1. amorphous SiO2 with 4.1 OH per nm², reaction FC6H4NH2 → C6H5FN* + H* (by N-H scission, opening one of the surface's Si-O bonds), 1.45 nm² cell: r²SCAN+rVV10 (remark: one patch of a glass that a learned potential made; the slab has a lower form) H–O separation at the saddle point for the bond that forms 1.65 angstrom, N–Si separation at the saddle point for the bond that forms 1.86 angstrom, d_TS(N–H) of the bond cleaved in the reaction 1.05 angstrom, d_TS(O–Si) of the bond cleaved in the reaction 2.43 angstrom, lower limit of the transition-state imaginary frequency 228 cm^-1